Computed values

We ran DFT (r2SCAN) on Ag1 F4 Sr1 (I4/mcm) and found that its mass that the first step gives off as F2 is 4.7 %.